r2SCAN predicts that the O atom (of those within 4 Å) whose 1s level changes most at an O vacancy holding one H (charge -1; with two electrons trapped on metals) in amorphous In-Ga-Zn oxide (In:Ga:Zn = 1:1:4) (remark: such values missed their lab check; a learned potential made the glass; most sites may ionize in a larger cell; some sites include a lasting rearrangement of the glass; most sites are probably less stable than at charge +1) has an average absolute ¹⁷O quadrupole coupling constant C_Q for 22 sites of 3.19 MHz, a smallest magnitude of C_Q = e²qQ/h for ¹⁷O among 22 sites of 1.09 MHz, a maximum magnitude of the ¹⁷O quadrupolar coupling constant C_Q over 22 sites of 5.07 MHz, a variability (1 SD) in the magnitude of the ¹⁷O QCC (C_Q) across 22 sites of 1.16 MHz, a ⟨abs(C_Q)⟩ of ¹⁷O over 3 sites bonded to 1 In, 1 Ga and 2 Zn of 2.57 MHz and a mean absolute nuclear quadrupole coupling constant C_Q of oxygen-17 across the 4 sites bonded to 1 indium and 3 zinc neighbours of 2.46 MHz.